Computed values

At the DFT (PBEsol) level, C4 Ge2 Si5 Sn1 (space group Pm, monoclinic) shows an electronic DOS in a window of about ±0.4 eV centered on the Fermi energy of 0.205 states/eV per atom. At the MACE-MPA-0+D3(BJ) (machine-learned potential) level, Cd2 Ga3 In1 O8 (space group R$\bar{3}$m, rhombohedral) shows a shear modulus (VRH average) of 49.09 GPa, an E$_{VRH}$ of 132.5 GPa, a highest zone-center phonon frequency of the computed cell of 652.1 cm-1 and an energy relative to the composition-weighted average of CdIn$_2$O$_4$ and CdGa$_2$O$_4$ in their Fd$\bar{3}$m forms of 12.07 meV/atom. At the DFT (PBEsol) level, a neutral C interstitial in beta-SiC (54-atom supercell) shows a maximum change in position of a host atom of 0.650 angstrom. At the DFT (LDA) level, a sheet of 4H-CdI2 (space group P63mc) (3 layers) shows an electron affinity (EA) of 4.22 eV. At the DFT (r2SCAN) level, neutral antisite S on the Pt sublattice in Pt1 S3 Se1 Sn1 (space group Ima2, orthorhombic) (24-atom supercell) shows a mean radial displacement of the defect's first coordination shell (positive outward) of 0.084 angstrom and a maximum change in position of a host atom of 0.165 angstrom. According to DFT (PBEsol), a neutral Te interstitial in ReSTe (space group I-4m2) (24-atom cell) has a maximum change in position of a host atom of 1.331 angstrom. According to DFT (LDA), the (001) surface of CaC2 (space group Cmcm) (11.9 Å film) has a surface formation energy of 1.77 J m-2. At the MACE-MPA-0+D3(BJ) (machine-learned potential) level, a neutral S-on-Se antisite (site 3 of 3) in WMo3Se3S3Te2 (space group Pm) (24-atom cell, from the pure elements) shows a defect formation enthalpy ΔH$_f$ of -0.37 eV. At the DFT (PBEsol) level, a 2D form of Sb2 Se1 Te2 (remark: doubtful) shows an electron affinity (EA) of 4.47 eV. According to DFT (r2SCAN), a 2D form of In1 Sb1 Se2 Te1 has a calculated E$_{gap}$ of 0.75 eV. At the DFT (r2SCAN) level, neutral antisite Sn on the S sublattice (next to 2 Hf and 1 Sn) in a sheet of Hf2 S6 Sn1 (27-atom supercell) (remark: doubtful: the k-points may have missed a band edge, or a crossing of bands) shows an electron affinity (EA) of 5.41 eV. According to DFT (PBEsol), the (010) surface of ZrTiSi4 (space group Amm2) (3.6 Å film) has an electronic DOS in a window of about ±0.2 eV centered on the Fermi energy of 0.956 states/eV per atom.